Calculations on TiVF6 in Fm-3m, No. 225 with r2SCAN yield a density ρ of 3.00 g/cc, a signed distance to the hull of all other phases (positive above) of -43 meV atom⁻¹ and an atomisation energy per atom of 5.34 eV atom⁻¹. With spin-polarised G0W0 from r²SCAN (with PBEsol+U's spin-orbit coupling added), we obtain for CsFeO2 in I-42d, No. 122 (start: r²SCAN) a r2SCAN+G0W0 band gap with SOC of 4.20 eV, a splitting between majority- and minority-spin CBMs in r²SCAN-based G0W0 with spin-orbit interaction of 0.00 eV and a spin-orbit-corrected offset of the lowest empty d level above EC in single-shot GW starting from r2SCAN of 0.00 eV. Calculations on KAu2I3 in C2/m with r²SCAN+rVV10 yield a magnetization M of 0.0 μB/atom. Calculations on BaGeN2 in Cmce, No. 64 with G0W0 from r²SCAN, before the exciton yield a computed G₀W₀ quasiparticle gap (excitonic effects neglected) of 3.70 eV. With r2SCAN, we obtain for BaIr2Ga2 in I4/mmm, No. 139 a density ρ of 10.68 g/cc, an atomisation energy per atom of 4.97 eV atom⁻¹ and a total DOS at the Fermi energy of 0.22 per eV per atom. With r²SCAN+D4, we obtain for LiBiAc2I6 in Cm, No. 8 a magnetization M of 0.0 μB/atom. Calculations on Hf5Ir3C in P63/mcm, No. 193 with r2SCAN yield a magnetization M of 0.0 μB/atom. With a learned potential, on a structure that the potential relaxed and DFT didn't, we obtain for NaAlGe2O6 in R3 a MLIP-relaxed volume (no DFT relaxation) of 9.27 Å³/atom, a MLIP formation energy (MLIP-relaxed structure, no DFT relaxation) of -2.281 eV atom⁻¹ and a MLP-predicted formation energy with respect to competing phases for a structure relaxed by the MLP only, without DFT of 143 meV atom⁻¹. Calculations on CaMnO(AsO4) in C2/c, No. 15 with r²SCAN+U yield a computed direct band gap of 1.28 eV. Calculations on NaCaHoH6 in P-6, No. 174 with r2SCAN yield a formation enthalpy of -0.6 eV atom⁻¹. Calculations on CaCu3V4O12 in Im-3 (double counting: following, kelvin: 600) with PBEsol+DMFT at 600 K, paramagnetic yield a computed paramagnetic-phase band gap from dynamical mean-field theory of 0.0 eV, a mass enhancement m*/m from DFT+DMFT of 3.3, a γ per formula unit (DMFT) of 117.6 mJ/(mol K²), a largest long-lived local moment along one axis in paramagnetic DMFT of 0.6 μB and a largest equal-time local moment along one axis in DMFT of 1.61 μB. Calculations on SrCr2O4 in P21/m, No. 11 with r²SCAN+U yield a density ρ of 4.82 g/cc and a signed distance to the hull of all other phases (positive above) of -83 meV atom⁻¹. In experiments on Fe2O3 (R-3c), the density is 5.24 g/cm³ (α, mineral). Calculations on alpha-Fe2O3 in R-3c with r²SCAN+U+rVV10 yield a density ρ of 5.27 g/cc and a signed distance to the hull of all other phases (positive above) of -123 meV atom⁻¹. With r2SCAN, we obtain for Cs4CoO2F3 in P4/nmm a largest site-resolved magnetic moment of 2.58 μB, a spontaneous magnetization of 0.00 T and an energetic preference for ferromagnetism over the lowest-lying alternative ordering of -99 meV per magnetic atom. Calculations on YbNi2 in Fd-3m with r²SCAN+U yield an E(trivalent) − E(divalent) of -0.23 eV per ion and a (V_divalent − V_trivalent)/V_divalent of 2.8 %. Calculations on Ba4MnO5 in Cmc21, No. 36 with r²SCAN+U yield a formation enthalpy of -2.6 eV atom⁻¹. Calculations on Cs3LiPt2Se4 in Immm with HSE06 yield a computed direct band gap of 2.26 eV. Calculations on ZrSe4 in Cmmm, No. 65 with HSE06+D3 yield a computed band gap of 0.0 eV. With r2SCAN, we obtain for MgMn4CoNi4 in P4/m a magnetization M of 1.9 μB/atom. With r2SCAN, we obtain for Ca3La3Cr2N7 in R3, No. 146 a formation enthalpy of -1.2 eV atom⁻¹. With r²SCAN+rVV10, we obtain for TlBaInThTe5 in Cmc21, No. 36 a V/N of 37 Å³/atom. With HSE06, we obtain for cubic perovskite RbPbF3 in Pm-3m a computed direct band gap of 3.87 eV. With r2SCAN, we obtain for ScCrF6 in R-3, No. 148 a computed direct band gap of 3.55 eV. With r²SCAN+U, we obtain for LaFeO2 in R-3m, No. 166 a density ρ of 5.08 g/cc.